First-principles data

Q: What does DD-RSH-CAM give for a Fe interstitial defect in ordered AlSb<sub>0.75</sub>As<sub>0.25</sub> in P-43m (ordered alloy) (remark: a lower state may be missing; spin-orbit coupling matters here, and is left out; a less sure level; may be too deep; less sure for a partly filled d or f shell; this method missed its lab check)?
A: The trap level E<sub>t</sub> − E<sub>v</sub> (+1/0) is 1.23 eV and the trap depth E<sub>c</sub> − E<sub>t</sub> (+1/0) is 0.25 eV.

Task: estimate the DD-RSH-CAM result for a substitutional Si impurity at the Se site in α-GeSe in Pnma.
Answer: trap level E<sub>t</sub> − E<sub>v</sub> (+2/0) 0.31 eV and trap depth E<sub>c</sub> − E<sub>t</sub> (+2/0) 1.00 eV

Q: What does DD-RSH-CAM give for a substitutional Cu impurity at the In site in ordered In<sub>0.25</sub>Al<sub>0.75</sub>As in P-43m (ordered alloy) (remark: may be too deep; less sure for a partly filled d or f shell; this method missed its lab check)?
A: The trap level E<sub>t</sub> − E<sub>v</sub> (0/−1) is 0.25 eV, the trap depth E<sub>c</sub> − E<sub>t</sub> (0/−1) is 2.00 eV, the trap level E<sub>t</sub> − E<sub>v</sub> (−1/−2) is 1.47 eV and the trap depth E<sub>c</sub> − E<sub>t</sub> (−1/−2) is 0.79 eV.

Task: estimate the r2SCAN+rVV10 result for chlorine adatom on a single layer of SnO in vacuum, with no substrate (remark: an unsure charge correction; such values missed their lab check).
Answer: trap level E<sub>t</sub> − E<sub>v</sub> (−1/−2) 4.05 eV, trap depth E<sub>c</sub> − E<sub>t</sub> (−1/−2) -0.63 eV and charge-state transition energy E(-1/-2) on the absolute vacuum scale -1.80 eV

Q: What does rev-vdW-DF2 give for Si_S defect in a free-standing 1T-ZrS<sub>2</sub> monolayer (remark: a carrier spreads over the cell; such values missed their lab check)?
A: The trap level E<sub>t</sub> − E<sub>v</sub> (0/−2) is 1.49 eV, the trap depth E<sub>c</sub> − E<sub>t</sub> (0/−2) is -0.36 eV and the charge-state transition energy E(0/-2) on the absolute vacuum scale is -5.10 eV.

Q: What does PBEsol on r2SCAN geometries give for atomic Ti incorporated interstitially in silicon-rich a-SiN:H ([H] = 13 at.%) (average of the lowest-energy sites of the cells) (remark: not checked against measurements; the glass is a bond-switching model; this method may prefer other sites; the guest binds to a flaw of the glass in some cells; inside a band)?
A: The trap level E<sub>t</sub> − E<sub>v</sub> (+3/+2) is -0.74 eV.

Task: estimate the r2SCAN+rVV10 with HSE06 band edges result for a Fe interstitial defect in rhombohedral Bi<sub>2</sub>Se<sub>3</sub> (remark: a lower state may be missing; spin-orbit coupling matters here, and is left out; less sure for a partly filled d or f shell; this method missed its lab check).
Answer: trap level E<sub>t</sub> − E<sub>v</sub> (+3/+2) 0.42 eV and trap depth E<sub>c</sub> − E<sub>t</sub> (+3/+2) 0.39 eV

Q: What does PBEsol on r2SCAN geometries give for a single interstitial Mo atom in a-As<sub>2</sub>Se<sub>3</sub> (average of the lowest-energy sites of the cells) (remark: not checked against measurements; a learned potential made the glass; the guest binds to a flaw of the glass in some cells)?
A: The trap level E<sub>t</sub> − E<sub>v</sub> (+2/+1) is 0.36 eV and the trap level E<sub>t</sub> − E<sub>v</sub> (+1/0) is 0.57 eV.

Q: What does HSE give for Ir on In's site in In3AlAs4 in P-43m (an ordered alloy) (remark: spin-orbit coupling matters here, and is left out; less sure for a partly filled d or f shell)?
A: The trap level E<sub>t</sub> − E<sub>v</sub> (+1/0) is 0.48 eV and the trap depth E<sub>c</sub> − E<sub>t</sub> (+1/0) is 0.56 eV.

Task: estimate the DD-RSH-CAM result for a Ti interstitial defect in ZrSiO<sub>4</sub> in I4<sub>1</sub>/amd (remark: a lower state may be missing; less sure for a partly filled d or f shell; this method missed its lab check).
Answer: trap level E<sub>t</sub> − E<sub>v</sub> (+1/0) 6.45 eV and trap depth E<sub>c</sub> − E<sub>t</sub> (+1/0) 1.54 eV

Q: What does DD-RSH-CAM give for an Au interstitial defect in α-Ga<sub>2</sub>O<sub>3</sub> (remark: a lower state may be missing; spin-orbit coupling matters here, and is left out; less sure for a partly filled d or f shell; the host's gap may be too wide; the guest may have taken a host atom's site; this method missed its lab check)?
A: The trap level E<sub>t</sub> − E<sub>v</sub> (+4/+3) is 2.04 eV, the trap depth E<sub>c</sub> − E<sub>t</sub> (+4/+3) is 3.85 eV, the trap level E<sub>t</sub> − E<sub>v</sub> (+3/+2) is 2.94 eV, the trap depth E<sub>c</sub> − E<sub>t</sub> (+3/+2) is 2.96 eV, the trap level E<sub>t</sub> − E<sub>v</sub> (+2/+1) is 3.55 eV and the trap depth E<sub>c</sub> − E<sub>t</sub> (+2/+1) is 2.34 eV.

Q: What does HSE give for As on Se's site in free-standing monolayer PdSe2 (pentagonal) (remark: a charge is only barely stable; such values missed their lab check)?
A: The trap level E<sub>t</sub> − E<sub>v</sub> (+1/0) is 0.05 eV, the trap depth E<sub>c</sub> − E<sub>t</sub> (+1/0) is 2.17 eV and the charge-state transition energy E(+1/0) on the absolute vacuum scale is -5.93 eV.

Q: What does r2SCAN with HSE06 band edges give for interstitial Pd in ScAl7N8 in Cm (an ordered alloy) (remark: a lower state may be missing; less sure for a partly filled d or f shell; an unsure finite-size correction; the host's gap may be too narrow)?
A: The trap level E<sub>t</sub> − E<sub>v</sub> (+2/+1) is 1.30 eV and the trap depth E<sub>c</sub> − E<sub>t</sub> (+2/+1) is 4.05 eV.

Task: estimate the DD-r2SCAN result for the C-F pair (C<sub>i</sub>–F<sub>i</sub>) in 4H-SiC in P6<sub>3</sub>mc (most stable configuration of each charge state) (remark: not checked against measurements).
Answer: trap level E<sub>t</sub> − E<sub>v</sub> (−2/−3) 3.15 eV, linear pressure coefficient of ε(-2/-3) − E<sub>VBM</sub> 15 meV/GPa and ∂(E<sub>CBM</sub> − ε(-2/-3))/∂P -12 meV/GPa

Q: What does r2SCAN with HSE06 band edges give for a substitutional Ir impurity at the Cu site in Cu<sub>2</sub>O in Pn-3m (remark: spin-orbit coupling matters here, and is left out; less sure for a partly filled d or f shell)?
A: The trap level E<sub>t</sub> − E<sub>v</sub> (+1/0) is 0.90 eV, the trap depth E<sub>c</sub> − E<sub>t</sub> (+1/0) is 1.14 eV, the trap level E<sub>t</sub> − E<sub>v</sub> (0/−1) is 1.65 eV and the trap depth E<sub>c</sub> − E<sub>t</sub> (0/−1) is 0.39 eV.

Q: What does r²SCAN give for the N-Sn pair (N<sub>Ge</sub>–Sn<sub>Ge</sub>) in Ge-I (most stable configuration of each charge state)?
A: The trap level E<sub>t</sub> − E<sub>v</sub> (0/−1) is 0.31 eV, the linear pressure coefficient of ε(0/-1) − E<sub>VBM</sub> is 15 meV/GPa and the ∂(E<sub>CBM</sub> − ε(0/-1))/∂P is 31 meV/GPa.

Task: estimate the PBEsol on r2SCAN geometries result for a single interstitial Ir atom in a-AlN (average of the lowest-energy sites of the cells) (remark: not checked against measurements; a learned potential made the glass; charge or spin leaves the guest in some cells).
Answer: trap level E<sub>t</sub> − E<sub>v</sub> (+2/+1) 0.01 eV

Q: What does HSE give for P on Si's site next to a vacancy of Ge in zinc-blende SiGe in F-43m (an ordered alloy, net spin 0 μB at charge -1 and 1 μB at charge -2) (remark: the same atoms are lower as another defect)?
A: The trap level E<sub>t</sub> − E<sub>v</sub> (−1/−2) is 1.04 eV and the trap depth E<sub>c</sub> − E<sub>t</sub> (−1/−2) is 0.05 eV.

Q: What does G0W0 from r2SCAN + r2SCAN relaxation energies give for a substitutional Ba impurity at the Ga site in luzonite-type Ga<sub>0.75</sub>Al<sub>0.25</sub>As (ordered alloy) (remark: not converged with the cell's size; not checked against measurements)?
A: The trap level E<sub>t</sub> − E<sub>v</sub> (+1/0) is 0.33 eV and the trap level E<sub>t</sub> − E<sub>v</sub> (0/−1) is 0.78 eV.

Q: What does r2SCAN+rVV10 on r2SCAN geometries give for atomic Ge incorporated interstitially in silicon-rich a-SiN:H ([H] = 13 at.%) (average of the lowest-energy sites of the cells) (remark: not checked against measurements; the glass is a bond-switching model)?
A: The trap level E<sub>t</sub> − E<sub>v</sub> (+2/0) is 0.06 eV.

Q: What does r²SCAN give for interstitial oxygen in amorphous indium gallium zinc oxide (In:Ga:Zn = 3:1:1) (site where the defect of charge 0 relaxes into a peroxide species, one O with Zn and Ga neighbors at 1.97 and 2.04 Å, its partner with In neighbors at 2.09 and 2.19 Å) (remark: a learned potential made the glass; not checked against measurements, and a related check on crystals missed; one site in one model; includes a lasting rearrangement of the glass)?
A: The trap level E<sub>t</sub> − E<sub>v</sub> (0/−2) is 0.73 eV.

Task: estimate the DD-r2SCAN result for the Ga-S pair (Ga<sub>Si</sub>–S<sub>O</sub>) in alpha-quartz SiO<sub>2</sub> in P3<sub>2</sub>21 (most stable configuration of each charge state) (remark: not checked against measurements).
Answer: trap level E<sub>t</sub> − E<sub>v</sub> (0/−1) 4.60 eV, linear pressure coefficient of ε(0/-1) − E<sub>VBM</sub> 51 meV/GPa and ∂(E<sub>CBM</sub> − ε(0/-1))/∂P 78 meV/GPa

Task: estimate the r2SCAN+rVV10 result for P on Se's site in free-standing monolayer WSe2 (2H) under 2% biaxial tension (remark: the carrier is lower when delocalised; such values missed their lab check).
Answer: trap level E<sub>t</sub> − E<sub>v</sub> (+1/0) -0.34 eV, trap depth E<sub>c</sub> − E<sub>t</sub> (+1/0) 1.79 eV and charge-state transition energy E(+1/0) on the absolute vacuum scale -5.78 eV

Task: estimate the HSE result for Li on Ga's site next to Sc on Ga's site in wurtzite GaN in P63mc (net spin 1 μB at charge -1 and 0 μB at charge -2).
Answer: trap level E<sub>t</sub> − E<sub>v</sub> (−1/−2) 1.13 eV and trap depth E<sub>c</sub> − E<sub>t</sub> (−1/−2) 2.08 eV